Formula; Space group; Functional; WGP extinction ratio at 248 nm [dB]; WGP transmission T (λ = 248 nm) [%]
Sr₈Sb₁₀O₂₇; R3̄, rhombohedral; Meep, on r2SCAN with the gap of HSE06; 14.2; 55